Within PBE, ordered In0.75Al0.25P0.5Sb0.5 (space group #160) is found to have a lowest zone-centre optic mode frequency (negative when imaginary) of 22.64 cm^-1. B32 InLi was studied in r2SCAN, where its lowest zone-centre optic mode frequency (negative when imaginary) equals 133.5 cm^-1. Within PET-MAD-S 1.6 (machine-learned potential), Sn2GeGa (space group Cm) is found to have a lowest zone-centre optic mode frequency (negative when imaginary) of 46.59 cm^-1. Within PW91, hcp Ti is found to have a lowest zone-centre optic mode frequency (negative when imaginary) of 130.5 cm^-1. cubic AlP ((110) in-plane biaxial strain of +2.4%) was studied in GFN1-xTB (tight binding), where its lowest zone-centre optic mode frequency (negative when imaginary) equals 335.3 cm^-1. beta-SSn (space group #63) (+1.6% [001] uniaxial strain) was studied in rev-vdW-DF2, where its lowest zone-centre optic mode frequency (negative when imaginary) equals -84.50 cm^-1. Hg2SeTe (space group P-4m2) (on the lattice of Cd2SeTe) was studied in PBEsol, where its lowest zone-centre optic mode frequency (negative when imaginary) equals 12.68 cm^-1. TaTi (space group #65) ([100] axis strained by -2.4%, remaining dimensions unchanged) was studied in PBEsol, where its lowest zone-centre optic mode frequency (negative when imaginary) equals 38.12 cm^-1.